DFT results

When Fe1 Mg1 O2 (P4/mmm, no. 123) is calculated with MACE-MPA-0 (machine-learned potential) (remark: without LO-TO splitting), the ω_max(Γ) is 339 cm⁻¹.